DFT results

Within HSE06, ScPdAs (space group F-43m, no. 216) (on the lattice of ScPdSb) is found to have a computed band gap of 0.25 eV.
Nb4Rh4Sn3Sb (space group P-43m, no. 215) was studied in HSE03, where its computed band gap equals 0.00 eV.
Ag3AuTeSe (space group R3, no. 146) (+0.8% biaxial strain in the (0001) plane) was studied in HLE16, where its computed band gap equals 0.98 eV.
Within r2SCAN0, C2INO (space group P-1, no. 2) (at 8 GPa) is found to have a computed band gap of 2.55 eV.
Ag2ZnGeSeTe3 (space group Cm, no. 8) (on the lattice of Ag2CdGeSeTe3) was studied in HSE06 (remark: doubtful), where its computed band gap equals 0.29 eV.
Within DSH, α-Li2O (+6.75% shear strain between [001] and [110]) is found to have a computed band gap of 8.91 eV. Measurements on unstrained Li2O (Fm-3m) find a band gap of 8.0 eV (single crystal).
Within LDA, Ca3SSe2 (space group P-3m1, no. 164) is found to have a computed band gap of 1.92 eV.
Ga4SnSb2Se (space group I-42m, no. 121) was studied in r2SCAN0, where its computed band gap equals 1.35 eV.